Simulation summary

Compound & System & Functional & Remark & Initial-state chemical shift of the O 1s binding energy from its mean in the defect-free film [eV] \\
\hline
amorphous InGaO_x (In/Ga = 2/1) & O atom (neighbours In at 2.08 Å (which has 5 O), In at 2.13 Å (6 O), In at 2.27 Å (6 O), In at 2.47 Å (7 O)), quenched sample no. 8, free of defects & DFT (r2SCAN) & not checked against measurements; a learned potential made the glass & 0.13 \\